First-principles data

crystal; case; functional; remark; thermochemical threshold Eth(0 K) [eV]
gas-phase dissociative ionization e⁻ + YCp2(SH) → YCp2⁺ + SH + 2 e⁻; -; B2GP-PLYP-D3(BJ)//ωB97X-D3(BJ); not checked against measurements; 9.06
gas-phase dissociative electron attachment e⁻ + Hf(OMe)4(thf) → Hf(OMe)3(thf)⁻ (as loosely held pieces) + OCH3; thf: tetrahydrofuran; PBE0-D3(BJ)//ωB97X-D3(BJ); not checked against measurements; 4.77
the gas-phase dissociative ionization e⁻ + Ge(OH)(OtBu) → Ge(OH)⁺ + OtBu + 2 e⁻; -; CCSD(T)//ωB97X-D3(BJ); not checked against measurements; 11.02
gas-phase dissociative electron attachment e⁻ + Al(CH2tBu)Cl2 → Al(CH2tBu)Cl + Cl⁻; -; CCSD(T)//ωB97X-D3(BJ); not checked against measurements; 1.57
gas-phase dissociative electron attachment e⁻ + CoCp(C2Me2) → Co(C2Me2) + Cp⁻; C2Me2: 2-butyne; r2SCAN-D4//ωB97X-D3(BJ); "not checked against measurements; a ground state's spin is unsure"; 2.44
gas-phase dissociative electron attachment e⁻ + GaMe2(nBu) → GaMe(nBu) + CH3⁻; -; CCSD(T)//ωB97X-D3(BJ); not checked against measurements; 3.21
gas-phase dissociative electron attachment e⁻ + CoCp(CO)(NMe3) → Co(CO)(NMe3) + Cp⁻; -; B2GP-PLYP-D3(BJ)//ωB97X-D3(BJ); "not checked against measurements; a ground state's spin is unsure; spin-contaminated; an electronic state is unsure"; 1.00